Calculated properties

HSE06 run on Ca2 In1 Pd1 (space group P4/mmm), In-site Pb, 1 in 8 finished: density of states within about 0.4 eV of the Fermi level = 0.416 states/eV per atom
PBEsol run on rock salt niobium carbide, Nb-site Ag, 1 in 16 finished: density of states within about 0.4 eV of the Fermi level = 0.416 states/eV per atom